DFT results

Sc2AlRu3 in P-3m1; WC (remark: doubtful: it includes the strain energy of another functional's geometry); ΔH_mix relative to ScRu (Pm-3m) and AlRu (Pm-3m): 12.88 meV/atom